DFT results

Q: What does r²SCAN give for Ru2Y3Ge3 (#63)?
A: The imaginary part of the interband dielectric function at 0.5 eV is 15, the imaginary part of the interband dielectric function at 0.75 eV is 25, the imaginary part of the interband dielectric function at 1 eV is 32, the imaginary part of the interband dielectric function at 1.25 eV is 26, the imaginary part of the interband dielectric function at 1.5 eV is 22 and the imaginary part of the interband dielectric function at 2 eV is 14.

Task: estimate the r²SCAN result for GaRu3Nb2 (#65).
Answer: imaginary part of the interband dielectric function at 3 eV 29 and imaginary part of the interband dielectric function at 5 eV 15

Task: estimate the r2SCAN+rVV10 result for La3SiN (#127).
Answer: imaginary part of the interband dielectric function at 0.5 eV 23, imaginary part of the interband dielectric function at 0.75 eV 22, imaginary part of the interband dielectric function at 1 eV 17, imaginary part of the interband dielectric function at 1.25 eV 17, imaginary part of the interband dielectric function at 1.5 eV 17 and imaginary part of the interband dielectric function at 2 eV 13

Task: estimate the r²SCAN result for PtRhY2Si4 (#38).
Answer: imaginary part of the interband dielectric function at 0.5 eV 42, imaginary part of the interband dielectric function at 0.75 eV 38, imaginary part of the interband dielectric function at 1 eV 25, imaginary part of the interband dielectric function at 1.25 eV 19, imaginary part of the interband dielectric function at 1.5 eV 17 and imaginary part of the interband dielectric function at 2 eV 13